compound  case  theory  d(As–Ga) at the TS (bond formed) [Å]  d(H–N) at the TS (bond formed) [Å]  transition-state interatomic distance of the As–H bond broken in the reaction [Å]  lower bound on ν‡ (imaginary mode, absolute value) [cm⁻¹]
clean (110) surface of GaAs  reaction AsH3(g) → AsH2* + H* (dissociative adsorption; AsH2 goes to the Ga atom and H to the N atom) at two bonded surface atoms (bare Ga and bare N), periodic surface cell, 1.35 nm²  r2SCAN+rVV10  2.91  1.47  1.76  1167